Computed values

Task: estimate the r²SCAN+rVV10 result for Ge(110), with one H on each top Ge atom, after adsorbing 1.5 HCl per nm² (1.36 nm² cell) (remark: a rebuilt layer, which a real surface needn't reach; from a provisional projection).
Answer: mean ICOHP of the intact back bonds to Ge before the modification (lifted surface Ge bonded to 1 H of the added atoms) -5.32 eV and mean ICOHP of the intact back bonds to Ge after the modification (lifted surface Ge bonded to 1 H of the added atoms) -5.33 eV